First-principles data

## amorphous InGaZnO4 network, reaction Ga-O + HCl → Ga-Cl + H-O of one molecule with one Ga-O bond, single reaction site chosen for low E_TS and low E_product, 1.91 Å bond, first shell of attacked Ga: 5 O, of leaving O: 3 Ga, θ at O = 125° and 131° relative to the bond
r2SCAN on r2SCAN+rVV10 geometries results
remark: the same calculation in r2SCAN+rVV10 missed its lab check on reaction energies; a learned potential made the glass; other bonds change too; the search is unsure in glasses with a metal; the molecule falls apart with no barrier; includes a lasting rearrangement of the glass
E(product) − E(empty glass) − E(free molecule): -0.63 eV

## β-Si3N4(0001) with OH and NH coverages of 6.0 and 6.0 nm⁻², band of the umbrella of CH3 bonded to Si (3 modes per cell) at the reacting site after the step O-H* + SiMe3(NMe2) → O-SiMe3* + HNMe2, lateral cell size 1.5 nm²
r2SCAN+rVV10 results
remark: such values missed their lab check in r2SCAN+rVV10; the product may have lower forms
harmonic vibrational frequency of the band's lowest mode: 1274 cm-1
ν̃_harm of the band's highest-wavenumber component: 1285 cm-1
harmonic vibrational frequency for an electric field normal to the surface: 1283 cm-1
IR frequency in the harmonic approximation, with the E-field along the surface: 1276 cm-1

## hafnium oxide (HfO2) (Pca21), La substituting for Hf adjacent to an O vacancy, charge 0, spin 1/2, on the O site with 3 Hf at a mean 2.10 Å, about C1 symmetry, nucleus: Hf with 7 O at 2.02 to 2.26 Å, 3.5 Å from the atom with the most spin
HSE06 hybrid DFT results
remark: the electron may be partly the host's own
integrated spin magnetization in the atom's Voronoi volume: 0.007 electrons
PAW-sphere s spin population of the atom: 0.001 electrons
N_d↑ − N_d↓ in the atom's PAW sphere: 0.005 electrons

## adsorbed Mg monomer at a type-B step (triangular microfacet) on Ir(111)
transition-state theory on PBEsol with r2SCAN+rVV10's prefactor results
remark: the same calculation in r2SCAN+rVV10 missed its lab check on barriers; only a scale, as the barrier is under 3 kT
rate constant k(250 °C) per path for terrace hops: 1.9e+11 s⁻¹
rate constant k(400 °C) per path for terrace hops: 3.5e+11 s⁻¹

## cleavage of the Ge–H bond in the GeH2(SiH3)–H cluster model of SiGe by NH2O⁻ in aqueous solution, explicit solvation by 3 further H2O, 1 mol dm⁻³ etchant, by an associative mechanism
DLPNO-CCSD(T)/CBS//B3LYP-D4 plus ωB97M-V/SMD solvation results
remark: this method missed its lab check; ωB97M-V's barriers for Ge and SiGe are far above those from measured etch rates
Gibbs free energy of activation ΔG‡ at 25 °C for the greatest climb from the reactants or any previously reached minimum: 137.0 kJ/mol
log10 k (Eyring, per bond, k in s⁻¹, 25 °C, 1 M etchant): -11.2

## sapphire (alumina), Mo in an interstitial position, N↑ − N↓ equivalent to 3 μB at q = +3 and 2 μB at q = +2
r2SCAN meta-GGA results
remark: the same atoms are lower as another defect; such values missed their lab check
emission bandwidth at 0 K for electron capture by a center of charge +3: 0.74 eV

## amorphous In-Ga-Zn oxide (In:Ga:Zn = 5:1:3), In atom (bonded to 5 O; 3.77 Å from the defect) at an O vacancy holding one H (charge -1; as H on metal; the missing O was bonded to 1 In, 1 Ga and 1 Zn; nearest metals Zn at 1.5 Å, In at 2.1 Å, Ga at 2.5 Å, Zn at 3.3 Å and Zn at 3.4 Å)
r2SCAN meta-GGA results
remark: such values missed their lab check, which had only other elements; a learned potential made the glass; it may ionize in a larger cell; metals trap two of the electrons, and in HSE06 such forms are almost never as stable as charge +1; the sign means little, as η is near 1
QCC C_Q for In-115: 334 MHz
EFG asymmetry parameter η: 0.92

## β-Ga2O3 (C2/m), Be on Ga's site next to Zr on Ga's site, charge +1, spin 1/2, on the Ga site with 4 O at a mean 1.84 Å and the Ga site with 6 O at a mean 2.00 Å, about C1 symmetry, nucleus: Ga with 4 O at 1.83 to 1.88 Å, 3.35 Å from the atom with the most spin
PBEsol on HSE06 geometries results
remark: the isotropic part lacks core polarization
isotropic hf interaction constant a of ⁶⁹Ga: -11.4 MHz
⁶⁹Ga anisotropic hyperfine parameter b (A∥ = a + 2b): 0.28 MHz

## H at the Cu(111)/h-BN interface (coherent, 2 BN layers), most stable interstitial site, 0.66 nm² per solute atom, 1:1 coincidence of surface unit cells, 0° in-plane rotation, strain in BN of 0.7% and 0.7%
r2SCAN+rVV10 results
remark: not checked against measurements; an idealized interface, with no sites tried inside the BN
E_seg relative to an interstitial site in bulk Cu (negative if bound): -0.63 eV

## V_O+H complex in a-InSnO with In:Sn = 5:1, defect charge -1, H bridging two In at 1.87 and 1.93 Å, H to nearest O 2.40 Å
r2SCAN meta-GGA results
remark: a learned potential made the glass; this method's wavenumbers just missed their lab check
highest harmonic vibrational frequency of H: 1298 cm-1
Bader charge on H: -0.46 e

## HfZrO4 (Pc), interstitial N, net spin 1 μB at charge 0 and 0 μB at charge -1
HSE06 hybrid DFT results
remark: one vibration describes it poorly; the host also self-traps holes; such values missed their lab check
0 K emission peak width (FWHM) for capture of a VBM hole by the -1 charge state: 0.53 eV

## cubic diamond (carbon), substitutional N impurity adjacent to a substitutional S impurity, charge 0, spin 1/2, about Cs symmetry, nucleus: C with 4 C at 1.54 to 1.56 Å, 2.47 Å from the atom with the most spin, mean of 2 alike
HSE06 hybrid DFT results
remark: this charge is never the stable one
A(¹³C) principal value (smallest in magnitude): 50.4 MHz
intermediate-magnitude principal value of the ¹³C hyperfine tensor: 50.6 MHz
largest-magnitude principal value of the ¹³C hyperfine tensor: 52.0 MHz
core-polarization contribution to the ¹³C isotropic hyperfine coupling constant: 1.50 MHz

## wurtzite AlN (P63mc), Hf on Al's site next to Zn on Al's site, in its lowest form at each charge
DD-r2SCAN results
remark: not checked against measurements
lowest eigenvalue of the elastic dipole tensor in charge state 0 (positive for lattice expansion): 11.7 eV
intermediate principal elastic dipole component, charge 0 (sign convention: positive = expansive): 17.8 eV
maximum eigenvalue of the elastic dipole tensor P_ij for q = 0 (positive = expansive): 18.4 eV

## hydroxylated rutile SnO2(110) with 4.7 terminal and 4.7 bridging OH per nm², 0.8 OH per nm² of which were then replaced by Br, reaction OH(surface) + HBr(g) → Br(surface) + H2O(g), lateral cell area of 1.29 nm²
r2SCAN+rVV10 results
remark: not checked against measurements; sensitive to the slab's thickness
mean energy of reaction for building up this coverage from zero: -0.50 eV

## V_O near the a-La2O3/a-HfO2 interface, 3-coordinated site (all Hf) in amorphous HfO2, 5.2 Å away from interface 2
TASK results
remark: one site in one model; a metastable level in HSE06; includes a wider rearrangement of the stack; not converged with the cell's size; the same calculation in HSE06 missed its lab check
E(+1/0) − E_V, with E_V of amorphous La2O3: 3.10 eV

## aqueous Si–C bond cleavage in the low-k SiCOH model cluster Si(OH)2F–CH3 by H2O with the assistance of ethylenediamine, explicit solvation by 3 further H2O, 1 mol dm⁻³ etchant, by an associative mechanism
ωB97M-V/SMD//B3LYP-D4 results
remark: this method missed its lab check
gas-phase electronic energy term in the Gibbs free energy barrier ΔG‡ at 25 °C: 56.9 kJ/mol
continuum solvation component of the Gibbs free energy barrier at 25 °C: 17.1 kJ/mol
zero-point energy contribution to the Gibbs free energy of activation at 25 °C: 1.7 kJ/mol
ΔH_therm contribution to ΔG‡(25 °C): -2.9 kJ/mol
entropic barrier −TΔS‡ at 25 °C: 59.2 kJ/mol

## a-In-Zn-O (cation ratio In:Zn = 1:2), Zn atom (bonded to 4 O; 3.92 Å from the defect) at an O vacancy (charge 0; the missing O was bonded to 2 In and 1 Zn; nearest metals Zn at 1.6 Å, In at 1.7 Å, In at 1.8 Å, In at 3.3 Å and Zn at 3.6 Å)
r2SCAN meta-GGA results
remark: not checked against measurements; a learned potential made the glass; with the core hole its sign may differ
initial-state zinc 1s core-electron binding energy minus its mean value in the film without defects: 0.20 eV
Zn 1s binding energy shift in the initial-state approximation, relative to the same atom without the defect: 0.07 eV

## 4H-SiC(0001), with one OH on each top Si atom, ordered monolayer of the silanetriol C12H25F3O3Si (O-H* + R-Si(OH)3 → O-Si(OH)2R* + H2O, R = 12,12,12-trifluorododecyl), 3.49 molecules per nm², 2 per cell
optB88-vdW on rev-vdW-DF2 geometries results
remark: this kind of calculation missed its lab check; on the hexagonally stacked one of this polytype's two terraces; such changes were mostly too negative; the silanes aren't cross-linked; the uncoated slab has two close forms, which differ in work function
coating-induced vacuum level shift without band bending: 2.12 eV

## a Si dangling bond (backed by three O) near the interface of SiO2 on Si0.5Ge0.5(001) strained to Si, 3.6 Å into the amorphous SiO2 from interface 2, total charge 0, reaction: Si-H + HF → Si-F + H2
r2SCAN+rVV10 + transition-state theory with a kT/h prefactor results
remark: one path at one site in one model; not checked against measurements
zero-point-corrected log10 of the reverse reaction rate in s⁻¹ at 125 °C: -21.1
zero-point-corrected log10 of the reverse reaction rate in s⁻¹ at 400 °C: -7.0

## a 6-atom Sn cluster on Si(100)-(2×1), with one H on each dimer atom, unreacted with the surface
HSE06+D3(BJ)//r2SCAN+rVV10 results
remark: the same calculation in r2SCAN+rVV10 missed its lab check
flat-lying to heaped or upright conversion energy: -1.68 eV

## amorphous InGaZnO_x (In/Ga/Zn molar ratio 5/1/6), O atom (bonded to 2 In, 1 Ga and 1 Zn; to 3 In and 1 Zn without the defect; 3.62 Å from the defect) at interstitial H (charge +1; as a hydroxyl; nearest metals Ga at 2.4 Å, In at 2.6 Å, Zn at 2.9 Å, In at 3.1 Å and In at 3.2 Å)
HSE06 on r2SCAN geometries results
remark: such values missed their lab check; a learned potential made the glass
¹⁷O NMR quadrupolar coupling parameter C_Q: 2.61 MHz

## amorphous In-Ga-Zn oxide (In:Ga:Zn = 2:3:1), O atom (bonded to 1 In and 2 Ga at 1.85 to 2.22 Å), defect-free, quenched sample 8
r2SCAN with semicore states results
remark: such values missed their lab check; a learned potential made the glass
¹⁷O NMR quadrupolar coupling parameter C_Q: 4.54 MHz

## a-Ga-Zn-O (cation ratio Ga:Zn = 5:1), O atom (bonded to 3 Ga and 1 Zn; 3.06 Å from the defect) at an O vacancy with one H 3.9 Å away (charge -1; as H on metal; the missing O was bonded to 2 Ga and 2 Zn; the metals nearest to the vacant site are Ga at 1.4 Å, Ga at 1.7 Å, Ga at 2.1 Å, Ga at 3.0 Å and Ga at 3.6 Å)
HSE06 on r2SCAN geometries results
remark: such values missed their lab check; a learned potential made the glass; metals trap two of the electrons
¹⁷O NMR quadrupolar coupling parameter C_Q: -2.03 MHz

## wet-etch step in which H3PO4 in water breaks the Ge-O bond of the GeO2 cluster model Ge(OGeH3)2(OH)-OGeH3, explicit solvation by 3 further H2O, 1 mol dm⁻³ etchant, by an associative mechanism
PBE0-D3(BJ)/SMD//B3LYP-D4 results
remark: this method missed its lab check
free energy of the pre-reaction complex with respect to the isolated reactants at 25 °C: -4.9 kJ/mol
ΔG‡(TS1) vs. separated reactants (Ge–O formation, 25 °C): 26.1 kJ/mol
Gibbs free energy of the first intermediate (adduct) relative to the separated reactants at 25 °C: 19.3 kJ/mol
Gibbs free energy change from the isolated reactants to the second transition state (involving 2 H transfers) at 25 °C: 33.9 kJ/mol
ΔG of the second intermediate vs. separated reactants (adduct, 25 °C): 17.1 kJ/mol
Gibbs energy ΔG of the Ge–O bond-breaking transition state TS3 at 25 °C referenced to infinitely separated reactants: 33.5 kJ/mol